Computed values

the study of doping limits (r²SCAN+rVV10, against HSE06's band edges) predicts that NdGaTe2 [P21/m] has an n-type doping limit below the CBM of 0.41 eV, a p-type pinning level E_pin − E_VBM of -0.04 eV and a lesser of the p-type doping limit above EV and the n-type doping limit below EC of -0.04 eV.
the study of doping limits (r²SCAN+rVV10, against HSE06's band edges) gives orthorhombic Br1 Ho1 S1 [Pmmn, No. 59] an n-type doping limit below the CBM of -0.36 eV and a p-type pinning level E_pin − E_VBM of 0.96 eV.
the study of doping limits (r²SCAN+rVV10, against HSE06's band edges) predicts that orthorhombic Ga4 S3 [Pnnm, No. 58] has an n-type doping limit below the CBM of 0.77 eV and a p-type pinning level E_pin − E_VBM of 0.60 eV.
the study of doping limits (r²SCAN+rVV10, against HSE06's band edges) predicts that monoclinic Au3 I8 Rb3 [C2/c, No. 15] has an n-type doping limit below the CBM of 0.04 eV.
the study of doping limits (r²SCAN, against HSE06's band edges) predicts that AgTaS3 [Cmcm] has an n-type doping limit below the CBM of -0.10 eV and a p-type pinning level E_pin − E_VBM of -0.29 eV.
the study of doping limits (r²SCAN+rVV10, against HSE06's band edges) gives orthorhombic Cd4 Se3 Te1 [Pmm2, No. 25] an n-type doping limit below the CBM of -0.74 eV, a p-type pinning level E_pin − E_VBM of -0.19 eV and a lesser of the p-type doping limit above EV and the n-type doping limit below EC of -0.74 eV.
the study of doping limits (r²SCAN+rVV10, against HSE06's band edges) gives monoclinic Ag2 Hf1 Te3 [C2/m, No. 12] an n-type doping limit below the CBM of 0.53 eV and a p-type pinning level E_pin − E_VBM of 0.04 eV.
the study of doping limits (r²SCAN+rVV10, against HSE06's band edges) predicts that LiCuIn2Te4 [I-4] has an n-type doping limit below the CBM of 0.53 eV and a p-type pinning level E_pin − E_VBM of 0.08 eV.
the study of doping limits (r²SCAN+rVV10, against HSE06's band edges) gives orthorhombic Ge4 Se3 Te1 [Pmn2₁, No. 31] an n-type doping limit below the CBM of 0.81 eV and a p-type pinning level E_pin − E_VBM of -0.48 eV.
the study of doping limits (r²SCAN, against HSE06's band edges) gives CuHg2InS4 [I-4] an n-type doping limit below the CBM of -0.28 eV and a p-type pinning level E_pin − E_VBM of 0.46 eV.
the study of doping limits (r²SCAN+rVV10, against HSE06's band edges) gives tetragonal Cd1 Hg2 Mg1 Te4 [I4̄2m, No. 121] an n-type doping limit below the CBM of -0.08 eV and a p-type pinning level E_pin − E_VBM of 0.04 eV.
the study of doping limits (r²SCAN, against HSE06's band edges) predicts that monoclinic Bi1 O5 Pb1 V1 [C2/m, No. 12] has an n-type doping limit below the CBM of 1.23 eV and a p-type pinning level E_pin − E_VBM of 1.65 eV.
the study of doping limits (r²SCAN+rVV10, against HSE06's band edges) predicts that cubic Cd3 Hg1 Se4 [P4̄3m, No. 215] has an n-type doping limit below the CBM of -0.57 eV, a p-type pinning level E_pin − E_VBM of -0.10 eV and a lesser of the p-type doping limit above EV and the n-type doping limit below EC of -0.57 eV.
the study of doping limits (r²SCAN, against HSE06's band edges) predicts that tetragonal Ag1 Al2 Cu1 Te4 [I4̄, No. 82] has an n-type doping limit below the CBM of 1.15 eV and a p-type pinning level E_pin − E_VBM of -0.16 eV.
the study of doping limits (r²SCAN+rVV10, against HSE06's band edges) predicts that orthorhombic Er2 Se2 Te1 [Immm, No. 71] has an n-type doping limit below the CBM of -0.57 eV and a p-type pinning level E_pin − E_VBM of 0.40 eV.
the study of doping limits (r²SCAN+rVV10, against HSE06's band edges) gives tetragonal Ag1 In2 Sb1 Te2 [I4̄m2, No. 119] an n-type doping limit below the CBM of -0.189 eV and a p-type pinning level E_pin − E_VBM of 0.16 eV.